Calculated properties

In4Sb2S9 (space group P-3c1) was studied in r2SCAN meta-GGA, where its mean electron effective mass equals 0.71 m_e.